compound  symmetry  theory  distance to the next valence band [eV]
C$_{16}$H$_{12}$O$_{2}$S$_{2}$  P2$_{1}$/c, monoclinic  r²SCAN+rVV10  0.00
BaSmAgS3  Cmcm  r²SCAN+rVV10  0.01
Ba$_{2}$RhTaO$_{6}$  Fm$\bar{3}$m, cubic  r²SCAN  0.00
Lu$_{2}$MoO$_{6}$  C2/c, monoclinic  r²SCAN  0.20
Ba$_{2}$Te$_{2}$S$_{5}$  P$\bar{1}$, triclinic  r²SCAN+rVV10  0.80
RbSi2BO6  P212121  r²SCAN  0.00
RbBiS$_{2}$  R$\bar{3}$m, rhombohedral  r²SCAN+rVV10  0.61
C12H8CdCl2N2  C2/c  r²SCAN+rVV10  0.04
TeO2  C2  r²SCAN  0.27
Sr$_{2}$Te$_{3}$O$_{8}$  C2/c, monoclinic  r²SCAN  0.00
FrTl$_{2}$Cl$_{3}$  I4/mmm, tetragonal  r²SCAN+rVV10  0.29
RbPdVS$_{4}$  I4/mcm, tetragonal  r²SCAN+rVV10  0.30
K2Sn(SH)6  R-3  r²SCAN+rVV10  0.00
aragonite-type lanthanum borate  -  r²SCAN  0.00
thallium selenoiodide  P4/mnc, tetragonal  r²SCAN+rVV10  0.33
Li$_{6}$BrCl$_{5}$  C2/m, monoclinic  r²SCAN  0.01
BiSF  P6$_{3}$mc, hexagonal  r²SCAN  1.36
Cs$_{2}$MgGeO$_{4}$  Pc, monoclinic  r²SCAN  0.00
orthorhombic K2IrCl5·H2O  Pnma  r²SCAN  0.00
CsGaH$_{3}$  P$\bar{1}$, triclinic  r²SCAN  1.30
C10H11BrClNO3  P21  r²SCAN+rVV10  0.00
Ag$_{3}$VTe$_{4}$  P$\bar{4}$3m, cubic  r²SCAN+rVV10  0.00
Ba7Pd(BO3)6  R-3  r²SCAN  0.00
C$_{7}$H$_{8}$ClNO$_{6}$  P$\bar{1}$, triclinic  r²SCAN+rVV10  0.00
Cd2SiS4  I-42m  r²SCAN+rVV10  0.49
K$_{5}$AuO$_{2}$I$_{2}$  Pbam, orthorhombic  r²SCAN+rVV10  0.00
C$_{16}$H$_{12}$FeN$_{8}$  C2/c, monoclinic  r²SCAN+rVV10  0.08
C14H11Cl2NO  Cc  r²SCAN+rVV10  0.19
SrCeP2  R-3m  r²SCAN+rVV10  0.00
Cu$_{2}$GeSe$_{2}$S  Cmc2$_{1}$, orthorhombic  r²SCAN  0.02
Y2GeCl2  R-3m  r²SCAN+rVV10  0.00
CsRbSiSeS$_{2}$  C2/m, monoclinic  r²SCAN+rVV10  0.01